Calculated properties

PET-OMat-S (machine-learned potential) predicts that orthorhombic ZrWSi (Fmmm) has a volume of 16.4 Å^3/atom.